In₂AlNP₂ in #44, (010) slab, film thickness 9.8 Å | DFT-PBEsol | electron affinity χ: 4.5 eV
LaCoGeN in #129, (100) slab, film thickness 3.8 Å | HISS | net magnetization: 0.4 μB/atom
TaRh4 in I4/mmm | DFT-PBEsol | elastic constant C33: 441.7 GPa | elastic constant C44: 169.8 GPa | νH: 0.292 | polycrystalline P-wave velocity: 5.718 km s⁻¹ | polycrystalline shear wave velocity: 3.101 km s⁻¹ | elastic-constant Debye temperature TD: 424.8 K
Ba₃SrTa₂O₉ in #164, substitutional Ni impurity at the Ta site, substituted fraction x = 1/4 | DFT (r2SCAN) | net spin magnetization integrated over the cell: 1 μ_B | largest atomic spin magnetic moment: 0.227 μ_B
Pd₅Se₄ in #14 | DFT-PBEsol | elastic-constant Debye temperature TD: 234.8 K
ZrV₃Mo₂N₆ in #156, neutral C interstitial, 48 atoms per supercell | DFT-PBEsol | N(E) within ~0.4 eV of EF: 0.483 states/eV per atom
MnFe2Co in P-6m2 | SevenNet-l3i5 (machine-learned potential) | mean atomic volume: 11 Å³/atom
RbCrS₂O₈ in #147, substitutional P impurity at the O site (4-fold site), substituted fraction x = 1/24 | PBEsol+DMFT | largest screened d-shell local moment in the paramagnetic phase: 2.949 μ_B | maximum instantaneous local moment of a d shell: 3.079 μ_B
Ga₃AlP₂Sb₂ in #5, substitutional Te impurity at the P site, substituted fraction x = 1/8 | DFT (r2SCAN) | a-axis lattice constant: 12.96 Å | unit cell dimension b: 5.873 Å | lattice parameter c: 5.874 Å | mean dopant–neighbour distance over the 4 closest atoms: 2.702 Å | atomic volume change ΔΩ/Ω0: 3.017 %
Co3NiCu2 in P-6m2, (11-20) surface, 6.2 Å film | HISS | net magnetization: 1.2 μB/atom
ordered AlP₀.₅Sb₀.₅ in #160, (112̄0) slab, film thickness 8.2 Å | DFT (r2SCAN) | electron affinity χ: 4.2 eV
Sr2Pt4Ga3Sb in P-4m2 | DFT (r2SCAN) | N(E) within ~0.4 eV of EF: 0.384 states/eV per atom
Ag₂SnSe₃ in #36, (010) slab, film thickness 11.0 Å | hybrid DFT (HSE06) | ionisation energy: 5.9 eV
IrPdCuGa in F-43m, Li substituting for Ga, 1 in 8 | DFT (r2SCAN) | N(E) within ~0.4 eV of EF: 0.527 states/eV per atom
Ga5P4As in I-4m2, (100) surface, 3.9 Å film | DFT-PBEsol | surface energy σ: 0.7 J/m^2
Al₆C₃N₂ in #166, substitutional As impurity at the Al site (next to 3 C), substituted fraction x = 1/18 | r2SCAN+rVV10 (remark: doubtful: the moment doesn't fit the electron count, so bands are partly filled on this k-mesh) | net spin magnetization integrated over the cell: 0.708 μ_B | largest atomic spin magnetic moment: 0.033 μ_B
titanium trisulfide in #11, substitutional Y impurity at the Ti site, substituted fraction x = 1/8 | DFT (LDA) | theoretical largest gap near EF: 0.309 eV | theoretical HOMO-LUMO energy gap ΔEHL: 0.000 eV; vs measured: undoped TiS3 (P21/m): band gap = 1.3 eV
FeCoAl₂ in #51, substitutional Ge impurity at the Al site (next to 2 Co and 6 Fe), substituted fraction x = 1/16 | PBEsol+DMFT (remark: doubtful: the result may owe much to the strain of another method's geometry) | largest screened d-shell local moment in the paramagnetic phase: 0.816 μ_B | maximum instantaneous local moment of a d shell: 1.806 μ_B
ScCo2 in P63/mmc, (10-10) surface, 12.4 Å film | hybrid DFT (HSE06) | N(E) within ~0.2 eV of EF: 0.302 states/eV per atom | near-EF spin polarization: 31.96 % | largest atomic spin magnetic moment: 2.118 μ_B
ZrSnS₂Te₂ in #6 | SOGGA (remark: doubtful: it includes the strain energy of another functional's geometry) | ΔEf: -0.7 eV atom⁻¹
MoW₃Cr₂Pd₂N₂ in #69 | PBEsol+DMFT | largest screened d-shell local moment in the paramagnetic phase: 0.803 μ_B | maximum instantaneous local moment of a d shell: 2.174 μ_B | m*/m_band: 1.424
Y₂FeC₂ in #12, (001) slab, film thickness 11.3 Å | hybrid DFT (HSE06) | net magnetization: 0.3 μB/atom
MnRhP in #62, (001) slab, film thickness 10.5 Å | hybrid DFT (HSE06) | theoretical bandgap: 0.0 eV
Zr₆RhSb₂ in #157, neutral H interstitial, 27 atoms per supercell | DFT (r2SCAN) | N(E) within ~0.4 eV of EF: 0.694 states/eV per atom